r2SCAN meta-GGA run on MoSi6Ti2 (C222) finished: quadrupole coupling size (Mo) = 1.24 MHz, highest NQR line (Mo) = 0.371 MHz
r²SCAN+U run on nickel metavanadate (C2/m) finished: quadrupole coupling size (V) = 7.09 MHz, highest NQR line (V) = 1.50 MHz
r²SCAN+rVV10 run on Ba2InN (Cmcm) finished: quadrupole coupling size (N) = 0.218 MHz, highest NQR line (N) = 0.210 MHz
r2SCAN meta-GGA run on Ca3Ge2In3Ni (P-62m) finished: quadrupole coupling size (Ni) = 19.2 MHz, highest NQR line (Ni) = 9.61 MHz, field gradient Vzz (In) = -9.28 ×10²¹ V/m², field gradient's asymmetry (In) = 0.28, quadrupole coupling size (In) = 173 MHz, highest NQR line (In) = 28.7 MHz
r2SCAN meta-GGA run on As2CdCuLa2O2 (P-4m2) finished: quadrupole coupling size (As) = 55.5 MHz, highest NQR line (As) = 30.3 MHz
r2SCAN meta-GGA run on AcGeO5Y (C2/c) finished: quadrupole coupling size (Ge) = 14.3 MHz, highest NQR line (Ge) = 2.37 MHz
r²SCAN+U+rVV10 run on I6TiZr (C2/m) finished: quadrupole coupling size (Ti) = 31.9 MHz, highest NQR line (Ti) = 6.57 MHz
r²SCAN+rVV10 run on Sb2ScSr2 (Ibam) finished: quadrupole coupling size (Sc) = 17.3 MHz, highest NQR line (Sc) = 3.54 MHz, field gradient Vzz (Sb) = 8.05 ×10²¹ V/m², field gradient's asymmetry (Sb) = 0.22, quadrupole coupling size (Sb) = 106 MHz, highest NQR line (Sb) = 31.4 MHz